Calculated properties

InGa3PAs3 [Amm2] by HSE06 -> formation energy -0.40 eV/atom
FrLuSe2 [No. 194] by r2SCAN+SOC -> formation energy -1.91 eV/atom